We ran HISS on an N dangling bond (backed by three Ga) near the interface of Si₃N₄ on the polar faces of GaN (0.8 Å into the GaN from interface 2, the N face, (000-1), of GaN against Si3N4, total charge 0, reaction: N• + H2 → N-H + H) (remark: one path at one site in one model; the released atom ends up bonded, not free; the reactants have a lower arrangement; not checked against measurements) and found that its energy of the initial state relative to the neutral dangling bond alone and H2 in the gas is 0.32 eV.
When three-coordinated Si defect (2 × Si, 1 × O neighbors) near the interface of Si(001) with HfSiO₄ (0.6 Å into the Si from interface 2, the lower (001) face of Si against HfSiO4, total charge 0, reaction: Si• + H2 → Si-H + H) is calculated with HISS (remark: one path at one site in one model; the released atom ends up bonded, not free; the same calculation in HSE06 missed its lab check), the energy of the initial state relative to the neutral dangling bond alone and H2 in the gas is 0.13 eV, the energy of the transition state relative to the neutral dangling bond alone and H2 in the gas is 1.07 eV, the energy of the final state relative to the neutral dangling bond alone and H2 in the gas is -0.40 eV and the reaction energy from separated reactants to separated products is 0.94 eV.
When a Ge3≡Ge• dangling bond near the SiO₂/Ge(001) interface (0.7 Å into the Ge from interface 1, total charge 0, reaction: Ge• + H2 → Ge-H + H) is calculated with r²SCAN+rVV10 (remark: one path at one site in one model; not checked against measurements), the energy of the initial state relative to the neutral dangling bond alone and H2 in the gas is -0.15 eV, the energy of the transition state relative to the neutral dangling bond alone and H2 in the gas is 1.39 eV, the energy of the final state relative to the neutral dangling bond alone and H2 in the gas is 1.34 eV and the reaction energy from separated reactants to separated products is 1.51 eV.
When a Si DB (Si_3 back-bonded) near SiO₂/Si₀.₇₅Ge₀.₂₅(001), with Si₀.₇₅Ge₀.₂₅ strained to Si (0.8 Å into the Si0.75Ge0.25 from interface 2, total charge 0, reaction: Si• + H2 → Si-H + H) is calculated with LC-ωPBE (remark: one path at one site in one model; the released atom ends up bonded, not free; an end point may not be fully relaxed; the same calculation in HSE06 missed its lab check), the energy of the initial state relative to the neutral dangling bond alone and H2 in the gas is 0.30 eV, the energy of the transition state relative to the neutral dangling bond alone and H2 in the gas is 1.45 eV and the reaction energy from separated reactants to separated products is 1.03 eV.
When a Si DB backed by three C atoms near the 4H-SiC(112̄0)/SiO₂ interface (0.8 Å into the 4H-SiC from interface 2, total charge 0, reaction: Si• + H2 → Si-H + H) is calculated with HSE06 (remark: one path at one site in one model; the H2 is bound to the site; this method missed its lab check), the energy of the initial state relative to the neutral dangling bond alone and H2 in the gas is 1.17 eV, the energy of the transition state relative to the neutral dangling bond alone and H2 in the gas is 1.27 eV, the energy of the final state relative to the neutral dangling bond alone and H2 in the gas is 1.21 eV and the reaction energy from separated reactants to separated products is 0.87 eV.
We ran RPBE on a Ga dangling bond (backed by two As and one O) near the interface of Al2O3 on Ga-terminated GaAs(001) (0.8 Å into the GaAs from interface 1, the upper cation-terminated (001) face of GaAs against Al2O3, total charge 0, reaction: Ga• + H2 → Ga-H + H) (remark: one path at one site in one model; the released atom ends up bonded, not free; the H2 is bound to the site; not checked against measurements) and found that its energy of the initial state relative to the neutral dangling bond alone and H2 in the gas is 0.83 eV, its energy of the transition state relative to the neutral dangling bond alone and H2 in the gas is 1.53 eV, its energy of the final state relative to the neutral dangling bond alone and H2 in the gas is 0.94 eV and its reaction energy from separated reactants to separated products is 1.71 eV.
When a Si dangling bond (backed by three Si, a centre of the Pb family) near the interface of Si₄O₅N₂/Si(001) interface (0.9 Å into the Si from interface 1, total charge 0, reaction: Si• + H2 → Si-H + H) is calculated with RPBE (remark: one path at one site in one model; the released atom ends up bonded, not free; the reactants have a lower arrangement; the same calculation in HSE06 missed its lab check), the energy of the initial state relative to the neutral dangling bond alone and H2 in the gas is 0.97 eV.
We ran r²SCAN+rVV10 on a Si dangling bond back-bonded to three Si atoms near the SiO₂/Si(001) interface (model 3) (0.8 Å into the Si from interface 2, total charge 0, reaction: Si• + H2 → Si-H + H) (remark: one path at one site in one model; the same calculation in HSE06 missed its lab check) and found that its energy of the initial state relative to the neutral dangling bond alone and H2 in the gas is 0.16 eV and its reaction energy from separated reactants to separated products is 1.25 eV.
When a Si3≡Si• dangling bond near the Al₂O₃/Si(001) interface (0.5 Å into the Si from interface 2, the lower (001) face of Si against Al2O3, total charge 0, reaction: Si• + H2 → Si-H + H) is calculated with LC-ωPBE (remark: one path at one site in one model; the released atom ends up bonded, not free; the same calculation in HSE06 missed its lab check), the energy of the initial state relative to the neutral dangling bond alone and H2 in the gas is 0.14 eV, the energy of the transition state relative to the neutral dangling bond alone and H2 in the gas is 1.10 eV, the energy of the final state relative to the neutral dangling bond alone and H2 in the gas is 0.07 eV and the reaction energy from separated reactants to separated products is 0.93 eV.
We ran r²SCAN+rVV10 on an N dangling bond (backed by three Ga) near the interface of SiO₂ on the polar faces of GaN (0.9 Å into the GaN from interface 2, the N face, (000-1), of GaN against SiO2, total charge 0, reaction: N• + H2 → N-H + H) (remark: one path at one site in one model; not checked against measurements) and found that its energy of the initial state relative to the neutral dangling bond alone and H2 in the gas is -0.11 eV, its energy of the final state relative to the neutral dangling bond alone and H2 in the gas is -0.49 eV and its reaction energy from separated reactants to separated products is -0.30 eV.
We ran RPBE on a threefold-coordinated N with a dangling bond (bonded to three Ga) near the Al₂O₃/GaN(0001) interface (1.1 Å into the GaN from interface 2, the N face, (000-1), of GaN against Al2O3, total charge 0, reaction: N• + H2 → N-H + H) (remark: one path at one site in one model; the start was held apart, and is no minimum; the released atom ends up bonded, not free; not checked against measurements) and found that its energy of the initial state relative to the neutral dangling bond alone and H2 in the gas is 1.05 eV.
We ran r²SCAN+rVV10 on a Si DB backed by three O atoms near the Si₀.₅Ge₀.₅(001)/SiO₂ interface, Si₀.₅Ge₀.₅ strained to Si (3.6 Å into the amorphous SiO2 from interface 2, total charge 0, reaction: Si• + H2 → Si-H + H) (remark: one path at one site in one model; the same calculation in HSE06 missed its lab check) and found that its energy of the initial state relative to the neutral dangling bond alone and H2 in the gas is -0.10 eV, its energy of the transition state relative to the neutral dangling bond alone and H2 in the gas is 0.37 eV, its energy of the final state relative to the neutral dangling bond alone and H2 in the gas is 0.29 eV and its reaction energy from separated reactants to separated products is 0.42 eV.